{"formula": "hydroxylated monoclinic HfO2 (-111) facet with 2.3 terminal OH and 2.3 μ-OH groups per nm²", "case": "surface Hf atom (bonded to 6 O and H, and to C of the adsorbate; 1.6 Å below the adsorbate-free surface's top heavy atom) beside intact adsorbed HfCp2Me2, at a coverage of 0.76/nm²", "xc": "HSE06 ΔSCF on r2SCAN+rVV10 geometries", "remark": "its lab check passed, but had no case like this; its calibration, in a metal, may not carry over; less sure for a transition metal in a compound", "Hf 4f7/2 binding energy (referenced to the vacuum level of the adsorbate-free surface, calibrated to one measured line) [eV]": 21.51}